Computed values

DD-RSH-CAM run on hexagonal cadmium selenide, substitutional O impurity at the Se site finished: only stable charge = 0.00 e
scalar-relativistic LDA run on two-atom system of uncharged Be and Cd in free space, lowest electronic state found, unrestricted calculation (remark: unlike r2SCAN's) finished: net number of unpaired spins (1.6 Å apart) = 0.00, net number of unpaired spins (1.8 Å apart) = 0.00
optB88-vdW//rev-vdW-DF2 run on CH3C(CH3)NH adspecies on the Si termination of TaSi2(10-12) (remark: the same calculation in rev-vdW-DF2 missed its lab check on binding energies) finished: harmonic free energy of adsorption at 10 Pa (200 °C) = -0.32 eV, harmonic free energy of adsorption at 10 Pa (300 °C) = -0.02 eV, harmonic free energy of adsorption at 10 Pa (400 °C) = 0.27 eV
binary-encounter-Bethe (BEB) theory on Hartree-Fock orbitals with an ωB97M-V threshold run on gaseous YCl2Br, name: bromodichloroyttrium (remark: not checked against measurements; Hartree-Fock's electronic state may differ from DFT's) finished: electron-impact ionization rate coefficient (Maxwellian electrons, kT = 2 eV) = 2.9e-16 m³/s, electron-impact ionization rate coefficient (Maxwellian electrons, kT = 3 eV) = 2.8e-15 m³/s, electron-impact ionization rate coefficient (Maxwellian electrons, kT = 5 eV) = 2e-14 m³/s, electron-impact ionization rate coefficient (Maxwellian electrons, kT = 10 eV) = 1e-13 m³/s
PBE0-D3(BJ) run on gaseous [WO2Cl2]2 finished: shortest W-O distance (centre to ligand) = 1.671 Å, longest W-O distance (centre to ligand) = 1.912 Å, W-Cl distance (centre to ligand) = 2.271 Å, intrinsic atomic orbital charge on the central W = 1.77 e, Bader charge on the central W = 2.87 e, distance between the two central atoms = 2.995 Å
HSE06 (partly with r²SCAN force constants) + T-matrix and Boltzmann transport run on bixbyite indium oxide [Ia-3, no. 206], vacancy on the In sublattice, S6 site of the In sublattice, net charge -3, ignoring scattering by free electrons and holes (remark: the same calculation in r2SCAN missed its lab check on dopants that give free carriers; the defect's scattering is probably a little low; a lower structure may have been missed; this charge state may not be the stable one) finished: lattice thermal conductivity at 300 K (1e17 defects/cm³) = 12.7 W/(m K), lattice thermal conductivity at 300 K (1e18 defects/cm³) = 12.7 W/(m K), lattice thermal conductivity at 300 K (1e19 defects/cm³) = 12.1 W/(m K), lattice thermal conductivity at 300 K (1e20 defects/cm³) = 9.11 W/(m K)
HSE06 (partly with r²SCAN force constants) + T-matrix and Boltzmann transport run on monoclinic ZrO2 [P21/c], interstitial H, charge +1, no free-carrier scattering, 1e20 defects/cm³, 300 K, relaxation-time approximation (remark: the same calculation in r2SCAN missed its lab check on dopants that give free carriers; the defect's scattering is probably a little low; the host's anharmonic force constants fit less well than usual) finished: phonon frequency (below which 50% of the heat is carried) = 2.8 THz, phonon mean free path (below which 50% of the heat is carried) = 31 nm
r2SCAN run on aluminum (Al) [Fm-3m, no. 225], defect pair of a vacancy and a substitutional Mn atom, in the most stable geometry along its diffusion pathway finished: local moment on the solute = 3.3 μB, change in the total moment from the defect = 3.3 μB